Q: What does r2SCAN+rVV10 give for PuBr3Cl [Imma, orthorhombic]?
A: The per-atom electron population of the occupied Pu(6d) states is 2.2, the per-atom electron population of the occupied Pu(5f) states is 5.0, the Pu 5f-band center vs. VBM (occupied states) is -1.09 eV, the per-atom electron population of the occupied Br(4p) states is 5.2, the Br 4p-band center vs. VBM (occupied states) is -1.45 eV and the per-atom electron population of the occupied Cl(3p) states is 5.2.

Task: estimate the r2SCAN+rVV10 result for Bi2MgS4 [R-3m, rhombohedral].
Answer: per-atom electron population of the occupied Bi(6s) states 2.0, Bi 6s-band center vs. VBM (occupied states) -10.17 eV, per-atom electron population of the occupied Bi(6p) states 2.2, per-atom electron population of the occupied S(3p) states 4.8 and S 3p-band center vs. VBM (occupied states) -2.59 eV

Task: estimate the r2SCAN result for Ag2Br2F [Pnma, orthorhombic].
Answer: per-atom electron population of the occupied Ag(4d) states 9.7, EF-referenced center of mass of the occupied Ag 4d partial DOS -2.65 eV, per-atom electron population of the occupied Br(4p) states 5.4, EF-referenced center of mass of the occupied Br 4p partial DOS -2.52 eV, per-atom electron population of the occupied F(2p) states 5.7 and EF-referenced center of mass of the occupied F 2p partial DOS -3.41 eV

Task: estimate the r2SCAN result for Ca3Pd5Zn6 [Pmmn, orthorhombic].
Answer: per-atom electron population of the occupied Pd(4d) states 9.6, EF-referenced center of mass of the occupied Pd 4d partial DOS -3.12 eV, per-atom electron population of the occupied Zn(3d) states 10 and EF-referenced center of mass of the occupied Zn 3d partial DOS -7.37 eV

Task: estimate the r2SCAN+U result for Cs2U(BO3)2 [R-3m, rhombohedral].
Answer: per-atom electron population of the occupied Cs(5p) states 5.9, Cs 5p-band center vs. VBM (occupied states) -8.84 eV, per-atom electron population of the occupied U(6d) states 1.5, U 6d-band center vs. VBM (occupied states) -5.41 eV, per-atom electron population of the occupied U(5f) states 2.7 and U 5f-band center vs. VBM (occupied states) -1.09 eV

Task: estimate the r2SCAN result for FeNi2Rh [I4/mmm].
Answer: per-atom electron population of the occupied Fe(3d) states 6.5, EF-referenced center of mass of the occupied Fe 3d partial DOS -3.45 eV, per-atom electron population of the occupied Ni(3d) states 8.8, EF-referenced center of mass of the occupied Ni 3d partial DOS -2.23 eV, per-atom electron population of the occupied Rh(4d) states 8.4 and EF-referenced center of mass of the occupied Rh 4d partial DOS -3.09 eV

Q: What does r2SCAN give for Y2IrSi [Amm2, orthorhombic]?
A: The per-atom electron population of the occupied Y(4d) states is 2.0, the EF-referenced center of mass of the occupied Y 4d partial DOS is -2.24 eV, the per-atom electron population of the occupied Ir(5d) states is 8.1, the EF-referenced center of mass of the occupied Ir 5d partial DOS is -2.84 eV, the per-atom electron population of the occupied Si(3p) states is 3.1 and the EF-referenced center of mass of the occupied Si 3p partial DOS is -2.85 eV.

Q: What does r2SCAN give for Ti3Sn [Pmmn, orthorhombic]?
A: The per-atom electron population of the occupied Ti(3d) states is 3.0, the EF-referenced center of mass of the occupied Ti 3d partial DOS is -1.39 eV, the per-atom electron population of the occupied Sn(5s) states is 1.4, the EF-referenced center of mass of the occupied Sn 5s partial DOS is -8.37 eV, the per-atom electron population of the occupied Sn(5p) states is 3.3 and the EF-referenced center of mass of the occupied Sn 5p partial DOS is -3.22 eV.

Q: What does r2SCAN give for SrPdO3 [C2221]?
A: The per-atom electron population of the occupied Pd(4d) states is 7.9, the Pd 4d-band center vs. VBM (occupied states) is -3.83 eV, the per-atom electron population of the occupied O(2p) states is 5.0 and the O 2p-band center vs. VBM (occupied states) is -2.56 eV.

Task: estimate the r2SCAN result for ordered In0.5Ga0.5O [R-3m, rhombohedral].
Answer: per-atom electron population of the occupied Ga(4p) states 0.7, EF-referenced center of mass of the occupied Ga 4p partial DOS -5.56 eV, per-atom electron population of the occupied O(2p) states 4.9 and EF-referenced center of mass of the occupied O 2p partial DOS -4.62 eV

Q: What does r2SCAN give for NaCa2SbO [P4/mmm]?
A: The per-atom electron population of the occupied Sb(5s) states is 1.7, the Sb 5s-band center vs. VBM (occupied states) is -8.27 eV, the per-atom electron population of the occupied Sb(5p) states is 4.9, the Sb 5p-band center vs. VBM (occupied states) is -1.31 eV, the per-atom electron population of the occupied O(2p) states is 5.4 and the O 2p-band center vs. VBM (occupied states) is -3.14 eV.

Q: What does r2SCAN give for CaYRu2Si4 [Pm, monoclinic]?
A: The per-atom electron population of the occupied Y(4d) states is 2.1, the EF-referenced center of mass of the occupied Y 4d partial DOS is -2.58 eV, the per-atom electron population of the occupied Ru(4d) states is 7.6, the EF-referenced center of mass of the occupied Ru 4d partial DOS is -2.78 eV, the per-atom electron population of the occupied Si(3p) states is 2.9 and the EF-referenced center of mass of the occupied Si 3p partial DOS is -3.61 eV.

Q: What does r2SCAN give for NbCrFe [Imma]?
A: The per-atom electron population of the occupied Nb(4d) states is 4.3, the EF-referenced center of mass of the occupied Nb 4d partial DOS is -2.26 eV, the per-atom electron population of the occupied Cr(3d) states is 5.2, the EF-referenced center of mass of the occupied Cr 3d partial DOS is -1.92 eV, the per-atom electron population of the occupied Fe(3d) states is 6.7 and the EF-referenced center of mass of the occupied Fe 3d partial DOS is -2.73 eV.

Task: estimate the r2SCAN result for TbAl2Si2 [P-3m1, trigonal].
Answer: per-atom electron population of the occupied Tb(5d) states 2.3, EF-referenced center of mass of the occupied Tb 5d partial DOS -3.06 eV, per-atom electron population of the occupied Al(3p) states 1.9, EF-referenced center of mass of the occupied Al 3p partial DOS -5.04 eV, per-atom electron population of the occupied Si(3p) states 3.2 and EF-referenced center of mass of the occupied Si 3p partial DOS -3.57 eV

Q: What does r2SCAN give for Ag4Ga3 [R-3]?
A: The per-atom electron population of the occupied Ag(4d) states is 9.8, the EF-referenced center of mass of the occupied Ag 4d partial DOS is -5.45 eV, the per-atom electron population of the occupied Ga(4s) states is 1.4, the EF-referenced center of mass of the occupied Ga 4s partial DOS is -6.30 eV, the per-atom electron population of the occupied Ga(4p) states is 2.3 and the EF-referenced center of mass of the occupied Ga 4p partial DOS is -3.71 eV.

Q: What does r2SCAN give for Na3POSe3 [Cmc21, orthorhombic]?
A: The per-atom electron population of the occupied P(3p) states is 1.7, the P 3p-band center vs. VBM (occupied states) is -4.90 eV, the per-atom electron population of the occupied O(2p) states is 5.0, the O 2p-band center vs. VBM (occupied states) is -3.97 eV, the per-atom electron population of the occupied Se(4p) states is 4.8 and the Se 4p-band center vs. VBM (occupied states) is -1.42 eV.